Task: estimate the HSE06+D3 result for C8H7ClO2Ru (P-1, #2).
Answer: calculated direct gap E_g,dir 4.107 eV